DFT results

surface reaction CH$_{3}$CHC(O)CHCHCCH* + O* ⟶ CH$_{2}$CHC(O)CHCHCCH* + OH* on the Mo(110) slab; RPBE//rev-vdW-DF2; activation energy relative to the separately adsorbed reactants 1.52 eV
surface reaction C$_{2}$H$_{4}$* + O* ⟶ CH$_{2}$CH* + OH* on the Co(0001) slab; RPBE//rev-vdW-DF2; activation energy relative to the separately adsorbed reactants 1.22 eV
acac* + CH$_{3}$OH* → Hacac* + CH$_{3}$O* on Pt(111), Hacac: acetylacetone (enol), acac: acetylacetonate; optB88-vdW//rev-vdW-DF2 (remark: the same calculation in rev-vdW-DF2 missed its lab check; the top lies below the separated reactants or products); activation energy relative to the separately adsorbed reactants 0.18 eV
reaction Ru(dmpd)2* + H* → Ru(dmpd)* + Hdmpd* on Ru(0001) precovered with 10.1 H per nm², 1.59 nm² cell, Hdmpd: 2,4-dimethyl-1,3-pentadiene, dmpd: 2,4-dimethylpentadienyl; optB88-vdW//rev-vdW-DF2 (remark: the same calculation in rev-vdW-DF2 missed its lab check on clean surfaces' barriers; the search may have missed a lower arrangement of the layer; the path may rise further; the barrier may be too low, as DFT didn't follow the whole path; a lower path may have been missed; only an estimate, as no saddle converged); activation energy relative to the separately adsorbed reactants 1.38 eV
surface reaction CH$_{3}$OH* + Cl* ⟶ CH$_{3}$O* + HCl* on the W(110) slab; optB88-vdW//rev-vdW-DF2 (remark: the same calculation in rev-vdW-DF2 missed its lab check); activation energy relative to the separately adsorbed reactants 1.31 eV
reaction Cu(hfac)* + O* → Cu(CF3C(O)CC(CF3)O)* + OH* on Cu(111), hfac: hexafluoroacetylacetonate; rev-vdW-DF2 (remark: this method missed its lab check); activation energy relative to the separately adsorbed reactants 1.69 eV
the reaction AlH(CH3)2F* + RhF5* → Al(CH3)2F* + RhHF5* on Al/Rh-terminated RhAl(110); RPBE//rev-vdW-DF2 (remark: a pose with a barely broken bond is lower; only an estimate, as no saddle converged; further bonds break past the saddle; the top lies below the separated reactants or products); activation energy relative to the separately adsorbed reactants 1.02 eV
the reaction AlH(CH3)2Cl* + Ir(CO)3* → Ir(CH3)(CO)3* + AlH(CH3)Cl* on Al/Ir-terminated IrAl(110); RPBE//rev-vdW-DF2 (remark: a bond is so stretched that an adsorbate may be little more than its pieces); activation energy relative to the separately adsorbed reactants 1.64 eV
β-Mo$_{2}$N(001) surface reaction N$_{2}$H$_{4}$(ad) + O(ad) → NH$_{2}$NH(ad) + OH(ad) (Mo/N termination); optB88-vdW//rev-vdW-DF2 (remark: the same calculation in rev-vdW-DF2 missed its lab check; a lower minimum lies just before the saddle; the top lies below the separated reactants or products); activation energy relative to the separately adsorbed reactants -0.12 eV
reaction MoI$_{4}$* + SiI$_{3}$* → MoI$_{3}$* + SiI$_{4}$* on the Si-terminated Mo$_{3}$Si(110) surface; optB88-vdW//rev-vdW-DF2 (remark: the same calculation in rev-vdW-DF2 missed its lab check; close to its periodic image, so may depend on the cell's size); activation energy relative to the separately adsorbed reactants 0.86 eV
reaction TiCpCl3* + Al(CH3)3* → Al(CH3)3Cl* + TiCpCl2* on Al-terminated Al3Ti(110); r²SCAN+rVV10//rev-vdW-DF2 (remark: the same calculation in rev-vdW-DF2 missed its lab check; may include the slab's own magnetism; only an estimate, as no saddle converged); activation energy relative to the separately adsorbed reactants 0.75 eV
reaction Rh(cod)(Cp)* + O* → Rh(cyclo[CCH2CH2CHCHCH2CH2CH])(Cp)* + OH* on Rh(211), cod: 1,5-cyclooctadiene; RPBE//rev-vdW-DF2; activation energy relative to the separately adsorbed reactants 0.90 eV
the reaction HBr* + O* → OH* + Br* on Si-terminated tetragonal MoSi2(112); optB88-vdW//rev-vdW-DF2 (remark: the same calculation in rev-vdW-DF2 missed its lab check; the surface itself rearranges; the top lies below the separated reactants or products); activation energy relative to the separately adsorbed reactants -0.03 eV
conversion of surface-bound cyclo[CH(O)CHCH$_{2}$CHCHCH] to cyclo[CCH(O)CHCH$_{2}$CHCH] by O adatoms, with OH* as co-product, on Ir(211); RPBE//rev-vdW-DF2; activation energy relative to the separately adsorbed reactants 1.55 eV
reaction Si3H8* + Br* → SiH3SiH2SiH2* + HBr* on Si-terminated ZrSi2(021) (axes c < a < b); r²SCAN+rVV10//rev-vdW-DF2 (remark: the same calculation in rev-vdW-DF2 missed its lab check; a pose with a barely broken bond is lower); activation energy relative to the separately adsorbed reactants 1.93 eV
reaction Co(tmeda)Cl2* + SiI3* → Co(tmeda)Cl* + SiClI3* on Si-terminated CoSi2(111), tmeda: tetramethylethylenediamine; RPBE//rev-vdW-DF2 (remark: close to its periodic image, so may depend on the cell's size; the path may rise further; the barrier may be far too high, as the path may not begin at the reactant's lowest pose; only an estimate, as no saddle converged); activation energy relative to the separately adsorbed reactants 2.15 eV